DFT results

Ga2AuMgBa(010) surface (Imm2, #44) (thickness t = 11.4 Å) was studied in DFT (PBEsol), where its density of states within about 0.2 eV of the Fermi level equals 0.600 states/eV per atom.
Within vdW-DF-C09, the (10-10) surface of CaPd2Sn (P63/mmc) (7.9 Å film) is found to have a density of states within about 0.2 eV of the Fermi level of 0.442 states/eV per atom.